DFT results

Task: estimate the PBE+rVV10L result for the (10-10) surface of wurtzite AlN (space group P63mc) (5.4 Å film).
Answer: conduction band minimum below the vacuum level 3.27 eV
Experiment gives AlN (P63mc) an electron affinity of 1.9 eV.

Task: estimate the HSE06 hybrid DFT result for the (110) surface of TiSnS4 (space group Imma) (10.2 Å film).
Answer: conduction band minimum below the vacuum level 5.18 eV

Q: What does PW91 give for a substitutional aluminum impurity at the cadmium site (site 3 of 6) in Cd2SSe (space group P3m1, trigonal) (1-in-18 replacement) (remark: doubtful)?
A: The total magnetization of the cell is 0.408 Bohr magnetons and the largest single-site spin moment (m_max) is 0.045 Bohr magnetons.

Task: estimate the PET-OMat-S (machine-learned potential) result for the (010) surface of RuIr5 (space group C2/m) (12.1 Å film).
Answer: surface formation energy 2.86 J m⁻²